Simulation summary

crystal & space group & functional & remark & E$_{form}$ [eV/atom] \\
\hline
Mg2HgZnS4 & R3m & r2SCAN meta-GGA & - & -1.10 \\
C$_{46}$H$_{44}$N$_6$O$_2$ & #2 & rev-vdW-DF2 & doubtful: it includes the strain energy of another functional's geometry & -0.03 \\